Calculated properties

At the PET-MAD-S 1.6 (machine-learned potential) level, tetragonal AgCd2InS4 in I-42m, #121 shows a formation enthalpy of -0.7 eV atom⁻¹.